First-principles data

With PBEsol, we obtain for a Ge atom occupying a Sn lattice site (Ge_{Sn}) (site 2 of 5) in Sn₂Na (No. 12) (sublattice concentration 1/16) an a of 13.30 Å, a lattice constant b of 6.821 Å, a c-axis lattice parameter of 15.40 Å, an average distance from the impurity site to the 4 nearest atoms of 2.762 Å and a change in cell volume per atom of -1.713 %.
Calculations on P substituting for Se (site 4 of 4) in WHf3Se8 (Pmm2) (1 in 16) with r2SCAN+rVV10 yield an a of 3.566 Å, a lattice constant b of 12.69 Å, a c-axis lattice parameter of 6.245 Å, an average distance from the impurity site to the 3 nearest atoms of 2.523 Å and a change in cell volume per atom of -1.534 %.
Calculations on SnInAg₉Au (No. 99) with r²SCAN yield an a of 4.250 Å and a c-axis lattice parameter of 12.08 Å.
With PBEsol, we obtain for V₂N₃ (No. 164) an a of 2.780 Å, a c-axis lattice parameter of 6.195 Å, a ρ of 5.762 g cm⁻³, a mean nearest-neighbour (NN) spacing of 1.740 Å and a shortest interatomic distance of 1.332 Å.
Calculations on AlSc₃YN₅ (No. 8) with r²SCAN yield an a of 10.57 Å, a lattice constant b of 3.192 Å and a c-axis lattice parameter of 7.830 Å.
With PBEsol, we obtain for Si3C (Pmn21) an a of 3.362 Å, a lattice constant b of 5.768 Å and a c-axis lattice parameter of 6.040 Å.
With PBEsol, we obtain for a Ca atom occupying an Y lattice site (Ca_{Y}) in RuYBa₂O₆ (No. 225) (sublattice concentration 1/4) an a of 8.310 Å, an average distance from the impurity site to the 6 nearest atoms of 2.245 Å and a change in cell volume per atom of -0.056 %.
Calculations on Se substituting for S in CsRbSCl6 (F-43m) (1 in 4) with PBEsol yield an a of 10.04 Å, an average distance from the impurity site to the 6 nearest atoms of 2.407 Å and a change in cell volume per atom of 0.809 %.